DFT-LDA gives antimony on the tellurium site (Sb_Te) (next to 4 Zn) in HgZn2S2Te in P3m1, #156 (1 in 8) (remark: doubtful) a net μ_spin per cell of 0.000 Bohr magnetons and a maximum local spin moment of 0.000 Bohr magnetons. HSE06 hybrid DFT gives a (110) slab of rhenium gallium silicide ReGaSi in P4/nmm, #129 (11.2 Å film) a theoretical bandgap energy of 0.0 eV. r2SCAN+D3(BJ) predicts that a two-dimensional crystal of titanium(II) chloride in R3m, #160 (4 layers) has an effective mass of electrons of 1.38 mₑ. r2SCAN meta-GGA predicts that TaMo8 in I4/mmm has a heat of formation of -0.1 eV/atom. HSE06 hybrid DFT gives a neutral vacancy on the copper sublattice (V_Cu) in CaCu2Ga3 intermetallic in P6/mmm, #191 (36-atom cell) a DOS near EF (about ±0.4 eV) of 0.232 states/eV per atom. DFT (PBEsol) predicts that a thin (110)-oriented layer of manganese iron germanide MnFe2Ge (about 8 Å thick, with Ru for the outermost Fe) (remark: doubtful: the cells may be in different spin or electronic states, so their differences needn't come from the stated change) has a total magnetic moment per atom of 0.6 μB/atom. PBEsol+DMFT predicts that a neutral vacancy on the rhodium sublattice (v_Rh) in V6RhGa intermetallic in Pm-3, #200 (32-atom cell) has a largest paramagnetic-state d-shell local moment at long times of 0.329 Bohr magnetons and an instantaneous d-shell moment (maximum over sites) of 1.941 Bohr magnetons. DFT (PBEsol) gives sodium on the calcium site (Na_Ca) in CaAg2In2 intermetallic in Fmmm, #69 (1 in 6) an energy of substitution of 1.2 eV. HSE06 hybrid DFT predicts that the (110) surface of Y2TeSe in P4mm (5.8 Å film) has a DOS near EF (about ±0.2 eV) of 0.401 states/eV per atom. HISS gives the Sr2MnO3Cl(100) surface in P4/nmm, #129 (5.8 Å film) a maximum local spin moment of 3.494 Bohr magnetons. WC gives nickel on the zinc site (Ni_Zn) (site 2 of 2) in magnesium zinc oxide MgZn4O5 in Immm, #71 (1 in 20) a net μ_spin per cell of 2 Bohr magnetons and a maximum local spin moment of 1.529 Bohr magnetons. rev-vdW-DF2 predicts that a two-dimensional crystal of TiSn4S8Se2 in C2/m, #12 (1 layer) has an ionisation energy of 6.2 eV. DFT (PBEsol) gives Nb5WMo4 intermetallic in P4/mmm, #123 a lowest zone-center optical phonon frequency (negative if imaginary) of 49.90 cm^-1. DFT (PBEsol) gives Na substituting for Ca in CsCaHF2 in P4/mmm (1 in 6) an energy of substitution of 4.2 eV. MACE-MPA-0 (machine-learned potential) predicts that NbFe4Pt5 intermetallic in P4/mmm, #123 has an elastic constant C44 of 116.8 GPa, a VRH Poisson's ratio of 0.320, a longitudinal sound speed in the polycrystalline material of 4.753 km/s, a polycrystalline shear wave velocity of 2.446 km/s and a θD from the mean sound velocity of 334.7 K. MS1 predicts that La4PdPSe2 in P2/m, #10 has a heat of formation of -1.6 eV/atom. HSE06 hybrid DFT gives a neutral vacancy on the rhodium sublattice (V_Rh) in zirconium rhodium platinum silicide Zr2RhPt3Si4 in P-4m2, #115 (40-atom cell) a DOS near EF (about ±0.4 eV) of 0.218 states/eV per atom. v2-sregTM predicts that a neutral vacancy on the calcium sublattice (V_Ca) in calcium nickel antimonide CaNiSb2 in P4/nmm, #129 (32-atom cell) has a DOS near EF (about ±0.4 eV) of 0.571 states/eV per atom. DFT (PBEsol) gives a (001) slab of Ti3CuAl2 intermetallic in P2/m, #10 (20.5 Å film) a theoretical bandgap energy of 0.0 eV. DFT-LDA predicts that a neutral vacancy on the sulfur sublattice (V_S) in TiSn3S6Se2 in R-3m, #166 (24-atom cell, from the pure elements) (remark: doubtful: it includes the strain energy of another functional's geometry) has a formation enthalpy of 1.0 eV. DFT-LDA predicts that a two-dimensional crystal of Zr4S5SeTe2 in Pm, #6 (1 layer) (remark: doubtful: it includes the strain energy of another functional's geometry) has a heat of formation of -1.4 eV/atom. HSE06 hybrid DFT predicts that a (110) slab of Sc3TiIr4 intermetallic in P4/mmm, #123 (8.7 Å film) (remark: doubtful: it includes the strain energy of another functional's geometry) has a surface energy γ of 2.1 J m-2. HSE06 hybrid DFT predicts that a neutral copper-on-selenium antisite (Cu_Se) in potassium copper selenide KCuSe in P6_3/mmc, #194 (24-atom cell) (remark: doubtful) has a net μ_spin per cell of 0.500 Bohr magnetons and a maximum local spin moment of 0.042 Bohr magnetons. MACE-MPA-0 (machine-learned potential) gives a neutral silver-on-gold antisite (Ag_Au) in SrAu3Ag2 intermetallic in P6/mmm, #191 (36-atom cell, from the pure elements) a formation enthalpy of 0.3 eV.